Crystal; Case; Method; Remark; Switching barrier [meV per 10-atom cell]
monolayer CuSbP2Se6 in the CuInP2S6 structure; homogeneous polarization reversal with the lattice held fixed; DFT (r2SCAN); not checked against measurements; 93.29
monolayer CuYP2Se6 in the CuInP2S6 structure; homogeneous polarization reversal with the lattice held fixed; r2SCAN+rVV10; not checked against measurements; 36.42